Calculated properties

Cs₂HI (P4/mbm) | BLYP | energy of formation: -1.10 eV/atom
BaSrNb₆O₁₂ (R3m) | DFT (PBE) | calculated band gap: 0.00 eV
In4AlGaSe6, sheet | HSE06@PBE (remark: doubtful) | ionization energy: 6.42 eV
WVS₃Se (P3m1), neutral S(W), cell size N_atoms = 24 | HSE06 hybrid DFT | net spin moment of the cell: 2.875 μB | largest spin moment on one atom: 1.013 μB
LaOI (P4/nmm), atomically thin sheet, thickness of 2 layers | PBE+D3(BJ) | ionization energy: 6.46 eV
Mn₂CdSi (P4/mmm), (110) slab, film thickness 5.8 Å | DFT-LDA (remark: doubtful: it includes the strain energy of another functional's geometry) | surface energy: 1.63 J/m2
MnZnOTe (P3m1), (112̄0) slab, film thickness 5.9 Å | DFT (PBE) | mean distance to the nearest neighbour: 2.117 Å | distance between the film's outermost nuclei: 4.903 Å | shortest distance between two atoms: 1.920 Å
In₂PAs (Cm), Sn(In) (site 6 of 6), 8.33% Sn-doped | PBE+D3(BJ) | calculated gap between filled and empty levels: 0.000 eV
chalcopyrite ZnSnAs₂, (110) slab, film thickness 10.3 Å | optB88-vdW | ionization energy: 4.88 eV
Bi₂Sb₂SeTe₅ (P1) | DFT-LDA | calculated gap between filled and empty levels: 0.139 eV
ZrPCl (P3m1), neutral Zrᵢ, biaxially strained by +0.8% in the (0001) plane, supercell of 27 atoms, pure-element chemical potentials | DFT-LDA (remark: doubtful: it includes the strain energy of another functional's geometry) | defect formation energy: -0.89 eV
rock-salt HfC (Fm3̄m) | DFT (PBE) | density of states within about 0.4 eV of the Fermi level: 0.148 states/eV per atom